Calculations on AgCuIn₄ (space group No. 97) (under uniaxial strain of +3% in the [001] direction, other dimensions fixed) with r2SCAN+D3(BJ) (remark: doubtful) yield a strain energy per atom of 4.810 meV atom⁻¹. Calculations on spinel Sn₃N₄ with PET-OMat-S (machine-learned potential) yield a Vickers hardness predicted by an empirical model of 14.26 GPa, an aggregate compressional wave velocity VP of 6.247 km/s, a transverse elastic wave velocity in the polycrystal of 3.628 km/s and a θD from the mean sound velocity of 501.8 K. In experiments on Sn3N4 (Fd-3m), the Vickers hardness is 11 GPa (γ, spinel). Calculations on LuCo₄Ge₂ (space group No. 136) with DFT-PBE yield a mean atomic volume of 13.6 Å³/atom. With DFT-PBE, we obtain for TlGaBiI (space group P63mc) a calculated band gap Eg of 0.00 eV. With PW91, we obtain for B1 FeO ((001) in-plane biaxial strain of +1%) a calculated band gap Eg of 0.00 eV. Calculations on Ni₂MnGa (space group No. 225) (+1% biaxial (001) strain at constant perpendicular cell length) with DFT-PBE yield an avg. NN distance rNN of 2.532 Å, a minimum first-shell coordination distance d_min of Ga of 2.532 Å and a maximum first-shell bond length around gallium of 2.532 Å. With HSE06@PBE, we obtain for BaReH9 (space group P63/mmc) (on the lattice of SrReH9) a calculated lowest direct band-gap energy E_dir of 4.743 eV. With HSE06@PBE, we obtain for KLaTe2 (space group R-3m) a calculated band gap Eg of 2.17 eV. Calculations on Fe2CoPd (space group R-3m) with PET-OMat-S (machine-learned potential) yield an elastic stiffness c44 of 39.54 GPa, a Voigt-Reuss-Hill Poisson ratio ν_VRH of 0.390, an aggregate compressional wave velocity VP of 4.910 km/s, a transverse elastic wave velocity in the polycrystal of 2.084 km/s and a θD from the mean sound velocity of 301.2 K. Calculations on corundum-type Mg₄Ta₂O₉ ((11-20) in-plane biaxial strain of +3%) with DFT-PBE yield a calculated lowest direct band-gap energy E_dir of 4.285 eV. Calculations on Ti₅C₂N₃ (space group No. 12) with DFT (r2SCAN) yield a minimum first-shell coordination distance d_min of C of 2.104 Å and a maximum first-shell bond length around carbon of 2.142 Å. Calculations on ordered Sc₀.₇₅Al₀.₂₅N (space group No. 215) (uniaxial strain ε = -0.75% along [110]) with DFT-PBEsol yield a frequency of the lowest Γ-point optical mode (negative values denote imaginary frequencies) of 218.3 cm⁻¹. Calculations on CuCl (space group Fm-3m) with DFT (r2SCAN) (remark: doubtful: it includes the strain energy of another functional's geometry) yield an energy difference ΔE with respect to the wurtzite phase of 111.8 meV atom⁻¹. With DFT-PBEsol, we obtain for SrAg₂O₂ (space group No. 141) a frequency of the lowest Γ-point optical mode (negative values denote imaginary frequencies) of 16.90 cm⁻¹, an average high-frequency dielectric constant of 6.324 and an isotropically averaged refractive index n(λ → ∞) of 2.515. With hybrid DFT (HSE06), we obtain for ordered Hf₀.₅Zr₀.₅O₂ (space group No. 115) a calculated band gap Eg of 6.00 eV. With DFT-PBE, we obtain for MnFe₃Co₂Ni₂ (space group No. 69) ((001) in-plane biaxial strain of +1%) an a of 6.226 Å, a b-axis length of 7.852 Å, a lattice constant c of 7.754 Å, a density of 8.020 g/cm³, an avg. NN distance rNN of 2.486 Å and a minimum first-shell coordination distance d_min of Ni of 2.486 Å. With vdW-DF-C09, we obtain for LiCo₃O₆ (space group No. 12) ((001) in-plane biaxial strain of +2%) a calculated band gap Eg of 0.00 eV. With GW (G0W0 from PBE), we obtain for B₂SbAs (space group No. 115) a calculated lowest direct band-gap energy E_dir of 1.361 eV. With DFT (LDA), we obtain for TlAuBi2 (space group P4/mmm) a N(E) within ~0.2 eV of EF of 0.509 states/eV per atom. With DFT (r2SCAN), we obtain for BaCa₂Ti₃O₉ (space group No. 65) (under an applied pressure of 3 GPa) a maximum first-shell bond length around oxygen of 1.961 Å and a (V − V0)/V0 of -1.526 %. With PET-MAD-S 1.6 (machine-learned potential), we obtain for ordered Ga₀.₅Al₀.₅P₀.₂₅As₀.₇₅ (space group No. 160) a mean atomic volume of 22.2 Å³/atom. Calculations on TaRuN₂ (space group No. 164) with PET-OMat-S (machine-learned potential) yield a frequency of the lowest Γ-point optical mode (negative values denote imaginary frequencies) of -66.30 cm⁻¹. Calculations on Rb₂MnCu₃F₁₀ (space group No. 2) with PBE+U yield an E_f of -2.38 eV per atom. Calculations on TlSe-type In₀.₅Ga₀.₅Se (-4.5% biaxial (100) strain at constant perpendicular cell length) with DFT-PBE yield a calculated band gap Eg of 0.00 eV. Calculations on Mg₂AsI (space group No. 160) ((0001) in-plane biaxial strain of +3%) with r2SCAN+D3(BJ) yield a calculated lowest direct band-gap energy E_dir of 1.207 eV. With vdW-DF2, we obtain for AuHgSn₈ (space group No. 21) (uniaxial strain ε = +1.6% along [100]) a mean atomic volume of 31.9 Å³/atom. Calculations on InAuO (space group No. 123) with AM05 yield a N(E) within ~0.2 eV of EF of 0.319 states/eV per atom and an average Fermi velocity of 5.657 10⁵ m/s. With DFT-PBEsol, we obtain for LaMg₂ (space group No. 194) an E_f of -0.09 eV per atom. Calculations on SiSn (space group P-6m2) with DFT-PBE (remark: doubtful) yield an elastic stiffness c44 of 27.20 GPa, a Voigt-Reuss-Hill Poisson ratio ν_VRH of 0.232, a Vickers hardness predicted by an empirical model of 5.438 GPa, an aggregate compressional wave velocity VP of 4.857 km/s, a transverse elastic wave velocity in the polycrystal of 2.869 km/s and a θD from the mean sound velocity of 312.2 K. With SCAN, we obtain for a sheet of CdHgI4 an ionisation energy of 6.57 eV. With DFT-PBEsol, we obtain for ordered In₀.₅Al₀.₅P₀.₅As₀.₅ (space group No. 156) a calculated band gap Eg of 0.78 eV. Calculations on ordered W₀.₅Mo₀.₅PCl (space group No. 187) (under an applied pressure of 6 GPa) with PBE+D3(BJ) yield an a of 2.964 Å, a lattice constant c of 12.29 Å, a density of 7.330 g/cm³, an avg. NN distance rNN of 2.473 Å, a minimum first-shell coordination distance d_min of P of 2.443 Å and a maximum first-shell bond length around phosphorus of 2.443 Å.